First-principles data

* MoCl(CO)<sub>4</sub>⁻ formation through loss of neutral CO in DEA to gaseous MoCl(CO)<sub>5</sub>: r2SCAN-D4//ωB97X-D3(BJ) (remark: not checked against measurements) thermodynamic threshold (T = 0 K) -2.39 eV
* Si<sub>36</sub>N<sub>22</sub>C<sub>28</sub>H<sub>54</sub> model of a-SiCN:H at 39 at% H, reaction Si-CH3 + NH3 → Si-NH2 + CH4 of one molecule with one Si-CH3 bond, reaction at the bond whose TS lies lowest of those examined: r2SCAN on r2SCAN+rVV10 geometries (remark: barely checked against measurements; the glass is a bond-switching model; probably about 0.2 eV too low, to judge by coupled cluster on molecules) transition-state energy above the molecule's lowest state beside the bond 1.84 eV
* Ge-Cl cleavage by HF(aq) in Ge(OH)<sub>3</sub>-Cl, associative pathway, 3 additional explicit waters, etchant concentration 1 mol/L: PBE0-D3(BJ)/SMD//B3LYP-D4 (remark: this method missed its lab check; the change with temperature is unreliable) log10 of the reaction rate per bond in 1/s from the Eyring equation at 80 °C with 1 M etchant 6.2
* the aqueous cleavage of the Hf-O bond of Hf(OH)3-OHf(OH)3 (a cluster model of HfO2) by water, 3 further explicit waters, in pure water, hydrolysis: PBE0-D3(BJ)/SMD//B3LYP-D4 (remark: this method missed its lab check; includes the metal's uptake of water; the metal may hold too few waters; forms with a further bridge, which can be much lower, were left out) Gibbs free energy of the reactant complex relative to the separated reactants at 25 °C -82.5 kJ/mol, ΔG(separated reactants → TS) at 25 °C for Hf–O rupture -23.0 kJ/mol, Gibbs free energy of the product complex relative to the separated reactants at 25 °C -47.4 kJ/mol
* gas-phase dissociation Si(NMe2)2(NEtMe)⁺ → Si(NMe2)(NEtMe) + NMe2⁺: ωB97M-V//ωB97X-D3(BJ) (remark: not checked against measurements; a ground state's spin is unsure; the ion is taken intact, though it has a lower isomer) 0 K dissociation energy 5.95 eV
* amorphous SiO2 with 4.1 OH per nm², Mo(CO)6 adsorbed on a full inhibitor layer of acetic acid (bound by AcOH + OH* → C2H3O2* + H2O; 3.4 per nm²), 1.45 nm² cell: transition-state theory on ωB97M-V//r2SCAN+rVV10 (remark: not checked against measurements; one patch of a glass that a learned potential made; the slab has a lower form; with estimated vibrations) Arrhenius parameter E<sub>a</sub> of molecular desorption at 250 °C 0.64 eV, log10 of the rate coefficient for molecular desorption in s⁻¹ at 150 °C 8.8, log10 of the rate coefficient for molecular desorption in s⁻¹ at 250 °C 10.3, log10 of the rate coefficient for molecular desorption in s⁻¹ at 350 °C 11.3
* H<sub>2</sub>O adsorbate on Si(111) with a complete Si–Cl termination layer, molecularly adsorbed at 0.87 per nm²: ωB97M-V//r2SCAN+rVV10 (remark: not checked against measurements) electronic adsorption energy ΔE<sub>ads</sub>, exothermic negative -0.13 eV
* the reaction CHCHCHCHCHCH* → CHCHCHCHCHC* + H* on Rh(111): harmonic transition-state theory on optB88-vdW//rev-vdW-DF2 (remark: the same calculation in rev-vdW-DF2 missed its lab check on barriers) 200 °C forward rate constant, log10(k/s⁻¹) 9.1, 300 °C forward rate constant, log10(k/s⁻¹) 9.9, 400 °C forward rate constant, log10(k/s⁻¹) 10.4, log₁₀(k_−1/s⁻¹), reverse step, per site with θ = 1 for each reacting adsorbate, T = 300 °C 8.0
* Cu in No. 225, substitutional W-Cl pair (both on Cu sites), 108-site supercell, pair separation 4.92 Å, ideal site separation 5.05 Å, 1 common host neighbor: RPBE on rescaled r2SCAN geometries (remark: the same calculation in r2SCAN missed its lab check on indium's pairs in Cu and Ag) binding energy (positive for attraction) 0.103 eV
* amorphous InGaZnO4 (cooled at 270 K/ps), Ga atom (bonded to 5 O at 1.91 to 1.98 Å), defect-free, quenched sample 5: DFT (r2SCAN) (remark: such values missed their lab check; a learned potential made the glass) gallium-71 quadrupolar coupling C_Q 20.3 MHz, EFG tensor asymmetry 0.36
* Ni<sub>2</sub>Si in No. 62, point defect Si<sub>i</sub>: RPBE + transition-state theory with r2SCAN vibrations (remark: the same calculation in r2SCAN missed its lab check on diffusion in compounds; its lowest form is Si on Ni's site plus Ni interstitial) log10 of the defect diffusion coefficient along the c axis in cm²/s at 300 °C -8.0
* 4H-SiC, point defect Cr<sub>Si</sub>, 4H polytype, charge -2, spin 2, on the quasi-cubic site of Si, about C3v symmetry, nucleus: Si with 4 C at 1.81 to 1.90 Å, 3.08 Å from the atom with the most spin, mean of 6 alike: r2SCAN on HSE06 geometries (remark: the isotropic part lacks core polarization) ²⁹Si isotropic hyperfine coupling constant -12.1 MHz, ²⁹Si anisotropic hyperfine parameter b (with A∥ = a + 2b) -0.41 MHz
* sapphire (Al<sub>2</sub>O<sub>3</sub>), point defect Cr<sub>Al</sub>, total spin moment of 2 μB in the +1 charge state and 3 μB in the 0 charge state: DFT (r2SCAN) (remark: such values missed their lab check) full width at half maximum of the emission band at 0 K for electron capture at charge +1 0.75 eV
* polar o-phase (Pca21) Hf<sub>0.5</sub>Zr<sub>0.5</sub>O<sub>2</sub> containing uncompensated O vacancies at a site concentration of 6.25%, fully relaxed, single Hf<sub>16</sub>Zr<sub>16</sub>O<sub>60</sub> SQS: r2SCAN+rVV10 Born effective charge Z* of Hf (average) 5.32 e, Born effective charge Z* of Zr (average) 4.92 e, Born effective charge Z* of O (average) -2.73 e
* gas-phase reaction TaF5 → TaF4 + F: a collision-limit estimate on ωB97M-V//PBE0-D3(BJ) (remark: not checked against measurements) upper limit of log10 k∞ (k∞ in s⁻¹) at 200 °C -45.5, upper limit of log10 k∞ (k∞ in s⁻¹) at 300 °C -34.5, upper limit of log10 k∞ (k∞ in s⁻¹) at 400 °C -26.7
* sphalerite-type Ga<sub>0.75</sub>Sc<sub>0.25</sub>N with Lu occupying 16.7% of the cation sublattice, fully relaxed, single Ga<sub>28</sub>Sc<sub>12</sub>Lu<sub>8</sub>N<sub>48</sub> SQS: r2SCAN+rVV10 effective coordination number around N 3.9, mean bond length around N 2.018 Å